Within DFT (PBEsol), the InTlF$_3$(010) surface (C2/m, #12) (thickness t = 8.7 Å) is found to have a surface energy of 0.26 J m-2.

the TaHf$_2$C$_2$N(11-20) surface (P3m1, #156) (thickness t = 4.8 Å) was studied in HSE12s (remark: doubtful: it includes the strain energy of another functional's geometry), where its surface energy equals 3.67 J m-2.

Within DFT (PBEsol), the Zn$_4$Ir$_2$Ca(101) surface (I4/mmm, #139) (thickness t = 8.2 Å) is found to have a surface energy of 1.60 J m-2.

The (110) surface of MgIrRhAl (F-43m) (8.5 Å film) was studied in DFT (PBEsol), where its surface energy equals 2.21 J m-2.

the Ir$_2$NpSi$_2$(100) surface (P4/nmm, #129) (thickness t = 6.1 Å) was studied in PET-OMat-S (machine-learned potential) (remark: not the ground state), where its surface energy equals 1.71 J m-2.

the Pd$_5$Hf$_3$(110) surface (P4/mmm, #123) (thickness t = 7.2 Å) was studied in DFT (PBEsol), where its surface energy equals 1.71 J m-2.

the Ti$_4$N$_3$(100) surface (I4/mmm, #139) (thickness t = 10.4 Å) was studied in HISS (remark: doubtful: it includes the strain energy of another functional's geometry), where its surface energy equals 1.72 J m-2.

the WGaInO$_6$(100) surface (P-42$_1$m, #113) (thickness t = 4.7 Å) was studied in mBEEF (remark: doubtful: it includes the strain energy of another functional's geometry), where its surface energy equals 0.83 J m-2.

the Pd$_2$Sc$_3$(100) surface (P4/mbm, #127) (thickness t = 3.6 Å) was studied in BLYP (remark: doubtful: it includes the strain energy of another functional's geometry), where its surface energy equals 1.27 J m-2.

Within HSE06 hybrid DFT, the MnTiBa$_2$Se$_6$(10-10) surface (P-3m1, #164) (thickness t = 18.0 Å) (remark: not the ground state; doubtful: it includes the strain energy of another functional's geometry) is found to have a surface energy of 0.19 J m-2.

the RhMg$_2$(110) surface (Cmcm, #63) (thickness t = 12.4 Å) was studied in r2SCAN+rVV10 (remark: doubtful: it includes the strain energy of another functional's geometry), where its surface energy equals 1.61 J m-2.

Within PET-OMAD-S (machine-learned potential), the BiAgSr(001) surface (P4/nmm, #129) (thickness t = 22.5 Å) is found to have a surface energy of 0.24 J m-2.

the TaB(100) surface (Cmcm, #63) (thickness t = 6.5 Å) was studied in PET-OMat-S (machine-learned potential), where its surface energy equals 3.85 J m-2.

the Zn$_3$PtBa(100) surface (I4mm, #107) (thickness t = 4.4 Å) was studied in HSE06 hybrid DFT (remark: doubtful: it includes the strain energy of another functional's geometry), where its surface energy equals 0.65 J m-2.

Within DFT-LDA, the (10-11) surface of Ag3Cu2 (R-3m) (12.0 Å film) (remark: doubtful: it includes the strain energy of another functional's geometry) is found to have a surface energy of 1.46 J m-2.

Within DFT (PBEsol), the MoTi$_3$(110) surface (Imma, #74) (thickness t = 6.8 Å) is found to have a surface energy of 2.10 J m-2.

Within HSE06 hybrid DFT, the In$_2$IrBa(11-20) surface (R3m, #160) (thickness t = 9.3 Å) (remark: doubtful: it includes the strain energy of another functional's geometry) is found to have a surface energy of 0.74 J m-2.

the corundum-type In$_2$S$_3$(10-10) surface (thickness t = 5.7 Å) was studied in DFT (PBEsol), where its surface energy equals 0.38 J m-2.

the Ag$_8$Y$_3$(110) surface (C2/m, #12) (thickness t = 7.6 Å) was studied in HSE06 hybrid DFT (remark: doubtful: it includes the strain energy of another functional's geometry), where its surface energy equals 0.88 J m-2.

The (110) surface of InGaAlP3 (Cmc21) (3.9 Å film) was studied in HISS (remark: doubtful: it includes the strain energy of another functional's geometry), where its surface energy equals 0.66 J m-2.

Within SevenNet-0 (machine-learned potential), the IrCs$_4$O$_4$(010) surface (C2/m, #12) (thickness t = 6.7 Å) is found to have a surface energy of 0.19 J m-2.

Within HSE06 hybrid DFT, the (010) surface of CuAlSeTe (Cc) (4.1 Å film) is found to have a surface energy of 0.30 J m-2.

Within SG4, the Sc$_7$Y$_3$(100) surface (C2/m, #12) (thickness t = 8.3 Å) (remark: doubtful: it includes the strain energy of another functional's geometry) is found to have a surface energy of 1.29 J m-2.

Within MS-PBEl, the AlGa$_2$Pt$_2$(11-20) surface (P-3m1, #164) (thickness t = 12.7 Å) (remark: doubtful: it includes the strain energy of another functional's geometry) is found to have a surface energy of 1.28 J m-2.

Within HSEsol, the Pd$_2$B(010) surface (Pnnm, #58) (thickness t = 12.7 Å) (remark: doubtful: it includes the strain energy of another functional's geometry) is found to have a surface energy of 1.82 J m-2.

Within vdW-DF-cx, the AgSrBa$_2$(100) surface (Pnma, #62) (thickness t = 12.7 Å) (remark: doubtful: it includes the strain energy of another functional's geometry) is found to have a surface energy of 0.78 J m-2.

The (100) facet of BaCoTe2O8 (C2/m, #12) (t_film = 8.4 Å) was studied in DFT (PBEsol), where its surface energy equals 0.20 J m-2.

The (100) surface of Y2MnAsO8 (I-4m2) (7.1 Å film) was studied in HSE06 hybrid DFT, where its surface energy equals 0.54 J m-2.

Within DFT (PBEsol), the CuPd$_2$Sc(100) surface (I4/mmm, #139) (thickness t = 6.0 Å) is found to have a surface energy of 1.81 J m-2.

the AuNi$_2$PtSc$_4$(10-10) surface (R-3m, #166) (thickness t = 5.3 Å) was studied in DFT (PBEsol), where its surface energy equals 1.51 J m-2.

The (0001) surface of MgPd3Au3 (P63/m) (9.3 Å film) was studied in WC (remark: doubtful: it includes the strain energy of another functional's geometry), where its surface energy equals 1.37 J m-2.

Within DFT (PBEsol), the CuBaSi(11-20) surface (P-6m2, #187) (thickness t = 12.3 Å) is found to have a surface energy of 0.87 J m-2.